GGA-PBE gives LaNiP (space group P63/mmc) an atomic volume of 19.3 Å3/atom.
r²SCAN gives Mo4AgO6F14 (space group P-1) an atomic volume of 15.4 Å3/atom.
r²SCAN predicts that RaN6 (space group I422) has an atomic volume of 18.4 Å3/atom.
r²SCAN gives V6O7 (space group Fm-3m) an atomic volume of 9.4 Å3/atom.